Simulation summary

LAK on r²SCAN geometries run on amorphous Ga-Zn mixed oxide with a molar Ga-to-Zn ratio of 5:1, Zn atom (bonded to 4 O; 3.74 Å from the defect) at an O vacancy (charge +2; the missing O was bonded to 2 Ga and 1 Zn; nearest metals Ga at 1.8 Å, Zn at 2.4 Å, Ga at 2.5 Å, Ga at 3.2 Å and Ga at 3.5 Å) (remark: such values missed their lab check; a learned potential made the glass) finished: ⁶⁷Zn NQCC (C_Q) = 14.9 MHz
r²SCAN+rVV10 run on planar-constrained hexagonal h-GaN with 8.33% of the cations replaced by In, +3% biaxial strain relative to the wurtzite phase's (0001) plane, one Ga44In4N48 SQS cell (remark: the same calculation in HSE06 missed its lab check) finished: calculated band gap (counting any defect levels) = 1.78 eV
PBE0-D3(BJ) on r²SCAN+rVV10 geometries run on hydrogen-free a-SiOC containing 9 at.% carbon (Si42C10O64 cell), reaction Si-C + HBr → Si-Br + H-C of one molecule with one Si-C bond, for a single site chosen for its low-energy transition state, bond length 1.97 Å, the Si under attack bound to 2 O and 2 C and the departing C to 4 Si, Si–C–Si angles to the bond 84°, 104° and 129° (remark: the same calculation in r2SCAN+rVV10 missed its lab check on reaction energies; the glass is a bond-switching model) finished: ΔEr with respect to the isolated gas molecule and the empty glass host (exothermic if < 0) = 0.36 eV
DD-r²SCAN run on β-Ga2O3, molybdenum at the gallium position, Ga site with 6 O ligands, mean bond length 2.00 Å, net spin moment 1 μB when the charge is +2 and 2 μB when it is +1 (remark: the carrier changes its orbital on the way; such barriers missed their lab check, and real ones can be far lower) finished: Marcus barrier for conduction-band electron capture by the +2 charge state = 0.89 eV
HSE06 ΔSCF on r²SCAN+rVV10 geometries run on amorphous SiO2 with 4.1 Si-CH3 groups/nm², C atom (in C11H20O2; bonded to 3 H and C; one of 6 alike) of reacted 2,2,6,6-tetramethyl-3,5-heptanedione (enol) (turned into C12H23O2 (with CH3 from the slab, on Si)), coverage 0.34 × 10¹⁴ cm⁻² (remark: not checked against measurements; one small patch, and a learned potential made the glass; other products may be lower) finished: core-level C 1s binding-energy shift (relative to C bonded to 3 H and C in gaseous Hthd, a mean over 6 such atoms) = -1.10 eV
r²SCAN with a full core hole run on amorphous In-Ga-Zn oxide (In:Ga:Zn = 10:1:1), O atom (neighbours In at 2.15 Å (which has 5 O), In at 2.23 Å (5 O), In at 2.29 Å (6 O), In at 2.33 Å (5 O)), defect-free, quenched sample 6, 1 eV broadening, energy scale calibrated to ZnO's measured peak (remark: not checked against measurements; a learned potential made the glass) finished: cross section at the 1st of 2 maxima in the O K-edge NEXAFS spectrum = 1.21 Mb, σ_abs at O K-edge peak 2 of 2 = 0.93 Mb
rev-vdW-DF2 run on CH3NC(CH2)N on η2-CuAl(001), Al/Cu termination, axes chosen so that b < c < a finished: net atoms-in-molecules (AIM) charge of the adsorbate = -2.13 e, adsorption-induced work function change at a coverage of one adsorbate per 1.23 nm² = -0.03 eV, highest harmonic vibrational frequency of the adsorbate = 3064 1/cm
HSE06 on r²SCAN geometries run on non-crystalline In–Ga–Zn oxide with [In]:[Ga]:[Zn] = 1:1:2, O atom (neighbours Ga at 1.82 Å (which has 4 O), Ga at 1.86 Å (3 O), Zn at 1.97 Å (4 O); 3.42 Å from the defect) at an O vacancy with one H 2.2 Å away (charge 0; as H on metal; the missing O was bonded to 2 Ga and 1 Zn; the metals nearest to the vacant site are Ga at 1.9 Å, Zn at 2.5 Å, Ga at 2.7 Å, Zn at 3.1 Å and Zn at 3.2 Å) (remark: a learned potential made the glass; this form is never the stable one in HSE06) finished: s-projected atomic spin population (PAW sphere) = 0.008 electrons, atomic p spin population (PAW sphere) = 0.059 electrons
DD-r²SCAN run on 4H-SiC, defect pair of arsenic at the silicon position and sulfur at the carbon position, ground-state configuration in each charge state (remark: the pair may not be bound; not checked against measurements) finished: transition level ε(+2/+1) measured from the VBM = 1.59 eV, pressure dependence of the (+2/+1) level above EV, d(ET − EV)/dP = 8 meV/GPa, pressure coefficient of the (+2/+1) transition level relative to the conduction band, as depth below the CBM = -5 meV/GPa
dielectric-dependent r²SCAN hybrid on r²SCAN geometries run on AlAs (space group F-43m), interstitial Cu at the Al core of the 90° Shockley partial, Burgers vector 1/6⟨112⟩, line along ⟨110⟩, glide plane (111), core structure: glide set, with the double-period reconstruction, one defect per 16.1 Å of line (remark: the same calculation in r2SCAN missed its lab check in Si; includes the potential of a charged line, which depends on the cell) finished: segregation energy to the dislocation for charge state +1, sign chosen so that positive means attraction = 1.02 eV
RPBE ΔSCF on r²SCAN+rVV10 geometries run on clean Ni(111) surface, Cl atom (in Cl4Mo; bonded to Mo, and to 2 Ni of the surface; one of 2 alike) of the adsorbed product of the step MoCl5 → MoCl4* + Cl*, coverage 1.20 × 10¹⁴ cm⁻² (remark: not checked against measurements; the product may have lower forms) finished: Cl 2p3/2 BE shift (after adding the work function of the surface without adsorbates, reference: Cl attached to H in HCl vapor) = -3.93 eV
transition-state theory on RPBE with PBEsol's prefactor run on isolated Au adatom on Pd(111) at an A step (square microfacet) (remark: the same calculation in r2SCAN+rVV10 missed its lab check on barriers; the slab's magnetism may be an artefact) finished: jump rate per path over the step edge to the lower terrace at 25 °C = 2.4e+07 s⁻¹, jump rate per path over the step edge to the lower terrace at 100 °C = 2.1e+08 s⁻¹, jump rate per path over the step edge to the lower terrace at 250 °C = 2.6e+09 s⁻¹, jump rate per path over the step edge to the lower terrace at 400 °C = 1e+10 s⁻¹
r²SCAN+rVV10 run on otherwise bare InAs(110), reaction H2(g) + CH3* → H* + CH4(g) (exchange with a surface group; the molecule's H atom bonds to the surface group's C atom, and the rest of the molecule stays on the surface) at a surface In atom, co-adsorbed H on an adjacent As, slab supercell with 1.57 nm² surface area per side (remark: not checked against measurements) finished: adsorption energy of the reactant before it reacts (negative values mean binding) = -0.09 eV, reaction energy with both reactants and products at infinite separation = -0.11 eV, pre-desorption reaction energy, from separated reactants to adsorbed products = -0.35 eV, energy needed to release the adsorbed product into the gas phase = 0.23 eV
HSE06 run on near-interface C dangling-bond defect (three Si neighbors) in the polar-face SiO2/4H-SiC stack after substitution of Sb for the undercoordinated atom, 1.0 Å inside 4H-SiC from interface 2, SiO2/4H-SiC on the (000-1) C face (remark: one site in one model; its depth differs with its charge; this method missed its lab check) finished: position of the +1/0 charge transition level relative to the valence-band maximum of 4H-SiC = 0.53 eV
r²SCAN-D4/SMD//B3LYP-D4 run on aqueous oxidation of the Si-As bond of SiF3-AsH2 (a cluster model of arsenic-doped silicon) by peracetic acid, 3 additional explicit water molecules, 1 M etchant, stepwise oxidation (remark: this method missed its lab check) finished: Gibbs free energy of activation ΔG‡ at 25 °C for the greatest climb from the reactants or any previously reached minimum = 32.5 kJ mol⁻¹, log10 of the pseudo-first-order Eyring rate constant per bond in s⁻¹ at 25 °C and 1 mol/L etchant = 7.1
r²SCAN+rVV10 run on clean Mo(110) surface, band of the rock of CH3 bonded to Al and Mo (the lower in wavenumber of 2 such; one mode per cell) at the reacting site after the step AlHMe2 → AlMe2* + H*, cell area 1.1 nm² (remark: not checked against measurements; the product may have lower forms) finished: IR intensity per cell with the field normal to the surface = 0.5 km/mol